Computed values

PBEsol gives cubic Laves phase lanthanum dialuminide (space group Fd$\bar{3}$m) a density of 4.893 g cm⁻³, a nearest-neighbor distance averaged over all atoms of 3.014 Å, a lattice parameter a of 8.060 Å and a mean La-site bond distance (CN = 16) of 3.379 Å. When LaAl2 (Fd-3m) is measured, the density is 4.74 g/cm³ (X-ray density) and a = 8.18 Å (C15 (Cu2Mg type), diffraction). r2SCAN predicts that rhombohedral CaSiO$_3$ (calcium metasilicate) (space group R$\bar{3}$c) has a density of 2.793 g cm⁻³, a nearest-neighbor distance averaged over all atoms of 1.732 Å, a lattice parameter a of 5.412 Å, a lattice parameter c of 16.34 Å and a mean Si-site bond distance (CN = 3) of 1.575 Å. Experiment gives CaSiO3 (monoclinic) a density of 2.92 g/cm³ (298 K). PBEsol gives body-centered cubic tantalum (-0.75% biaxial strain in the (001) plane) a density of 17.11 g cm⁻³, a nearest-neighbor distance averaged over all atoms of 2.836 Å, a shortest Ta–X distance (X in the first shell) of 2.836 Å, a longest Ta bond length in the first coordination shell of 2.836 Å and a strain component in the direction normal to (001) of 0.932 %. In experiments on unstrained Ta (Im-3m), the density is 16600 kg/m³, or 16.6 g/cm³ (at STP). PBEsol predicts that antifluorite lithium selenide has a density of 2.933 g cm⁻³, a nearest-neighbor distance averaged over all atoms of 2.575 Å, a lattice parameter a of 5.946 Å and an average distance from Se to its 8 nearest neighbors of 2.575 Å. Measurements on it find a density of 2.83 g/cm³ (fluorite, X-ray) and a = 6.002 Å (antifluorite). PBEsol gives CdCuSi (space group P63/mmc) a density of 6.879 g cm⁻³, a nearest-neighbor distance averaged over all atoms of 2.529 Å, a lattice parameter a of 4.049 Å, a lattice parameter c of 6.938 Å and a mean Cd-site bond distance (CN = 12) of 2.911 Å. r2SCAN predicts that cubic Hf$_2$CuAl (space group Fm$\bar{3}$m) has a density of 10.52 g cm⁻³, a nearest-neighbor distance averaged over all atoms of 2.841 Å, a lattice parameter a of 6.562 Å and a mean Hf-site bond distance (CN = 12) of 2.988 Å. PBEsol predicts that trigonal Pt$_2$Ga$_3$ (space group P$\bar{3}$m1) has a density of 12.23 g cm⁻³, a nearest-neighbor distance averaged over all atoms of 2.524 Å, a lattice parameter a of 4.241 Å, a lattice parameter c of 5.223 Å and a mean Pt-site bond distance (CN = 11) of 2.718 Å. Experimentally, it has a = 4.23, c = 5.18 Å (Ni2Al3 type, X-ray diffraction). PBEsol gives trigonal ordered Cd$_{0.5}$Zn$_{0.5}$Te (space group P3m1) a density of 5.785 g cm⁻³, a nearest-neighbor distance averaged over all atoms of 2.682 Å, a lattice parameter a of 4.424 Å, a lattice parameter c of 7.332 Å and a mean Zn-site bond distance (CN = 4) of 2.668 Å.